First-principles data

non-crystalline InGaZnO₄, O atom (bonded to 3 In and 1 Ga; 3.30 Å from the defect) at interstitial H (charge +1; as a hydroxyl; nearest metals In at 2.5 Å, In at 2.7 Å, Ga at 2.7 Å, Ga at 2.9 Å and In at 3.1 Å) by LAK on r2SCAN geometries (remark: such values missed their lab check; a learned potential made the glass) => C_Q(¹⁷O) 2.61 MHz